{"formula": "clean RuAl(110) surface", "case": "surface Ru atom (bonded to H, 6 Al and 4 Ru, and to B of the adsorbate; 0.1 Å above the adsorbate-free surface's top heavy atom; one of 2 alike) beside intact adsorbed BH3, adsorbate coverage of 1.00 per nm²", "xc": "RPBE ΔSCF on r2SCAN+rVV10 geometries", "remark": "its lab check passed, but had no case like this; partly dissociated, with a bond stretched by over 18%; its calibration, in a metal, may not carry over", "Ru 3d5/2 core-level binding energy (CLBE, Fermi-level reference, aligned to one measured peak) [eV]": 279.06}
{"formula": "clean Ru(0001)", "case": "surface Ru atom (bonded to H and 9 Ru; level with the adsorbate-free surface's top heavy atom; one of 2 alike) beside reacted SiH2(NMe2)2 (split into C4H13N2Si (on Ru) and H (on Ru)), adsorbate coverage of 0.99 per nm²", "xc": "r2SCAN ΔSCF on r2SCAN+rVV10 geometries", "remark": "its lab check passed, but had no case like this; other products may be lower", "Ru 3d5/2 core-level binding energy (CLBE, Fermi-level reference, aligned to one measured peak) [eV]": 279.69, "Ru 3d5/2 binding energy shift relative to the substrate peak [eV]": -0.31, "initial-state term of ΔE_B(Ru 3d5/2) relative to the substrate line [eV]": -0.24, "final-state contribution to the Ru 3d5/2 core-level shift relative to the substrate peak [eV]": -0.07}